First-principles data

Within rVV10, cubic YK2O6I in Fm-3m, #225 is found to have an enthalpy of formation of -1.9 eV per atom.
Within DFT (LDA), tetragonal Ru4MoY3 in P4/mmm, #123 is found to have a DOS within ~0.2 eV of EF of 0.560 states/eV per atom.
Within DFT-PBEsol, monoclinic Ca2Sr4P3At3 in C2/m, #12 is found to have a static k value of 13.
Within hybrid DFT (HSE06), chalcopyrite cadmium tin diarsenide is found to have a calculated bandgap of 0.3 eV. Measurements on it find a band gap of 0.26 eV (chalcopyrite).
cubic In2Ti6ON in Fm-3m, #225 was studied in HSEsol, where its magnetic moment per atom equals 0.6 μ_B/atom.
Al4Se3Po2 in C2/m was studied in r2SCAN+SOC, where its calculated bandgap equals 0.0 eV.
Within DFT (LDA), cubic rhenium monosilicide in P2_13, #198 is found to have a softest optical mode frequency at q = 0 (negative if unstable) of 129.6 cm^-1.
RbScO2 in P63/mmc (-2% uniaxial strain along [1-100]) was studied in MS0, where its strain-induced change in total energy equals 4.164 meV atom⁻¹ and its σ (uniaxial, tension positive) equals -4.085 GPa.
monoclinic sodium bisulfide in P2_1/m, #11 (lattice parameters set to NaHSe values) was studied in PET-OMat-S (machine-learned potential), where its softest optical mode frequency at q = 0 (negative if unstable) equals 69.40 cm^-1.
Within DFT-PBEsol, tetragonal ordered Si0.5Ge0.25Sn0.25 in P-4m2, #115 is found to have a volume of 24 Å³/atom.
tetragonal GaIrTiSc in P4mm, #99 was studied in DFT-PBEsol, where its C13 equals 115.0 GPa, its C33 equals 164.4 GPa, its C44 equals 68.84 GPa, its directionally averaged bare plasma frequency equals 3.504 eV, its intraband plasma frequency ωp (E ∥ ab) equals 2.619 eV and its ωp ∥ c equals 4.807 eV.
Cs2POF5 in I4mm was studied in evGW0@r2SCAN, where its calculated bandgap equals 8.3 eV.
tetragonal ZnMg2BeS4 in P-42m, #111 was studied in DFT-PBEsol, where its arithmetic mean of the Voigt and Reuss shear moduli equals 27.51 GPa, its Hill-averaged Young's modulus equals 73.09 GPa, its highest phonon frequency at q = 0 for the cell used in the calculation equals 491.2 cm^-1, its mixing energy relative to BeZn3S4 and BeMg3S4 in the P-43m structure equals 8.177 meV atom⁻¹, its polycrystalline Poisson's ratio ν (Hill average) equals 0.329 and its longitudinal wave speed cL in a polycrystal equals 6.327 km s⁻¹.
Within DFT-PBEsol, tetragonal Zn2Ni3W in P4/mmm, #123 is found to have an enthalpy of formation of -0.2 eV per atom.
Within DFT (r2SCAN), rhombohedral ordered ScGa0.5Al1.5 in R-3m, #166 is found to have a volume of 18 Å³/atom.
rhombohedral InV3O6 in R3, #146 was studied in DFT (LDA), where its calculated bandgap equals 0.0 eV.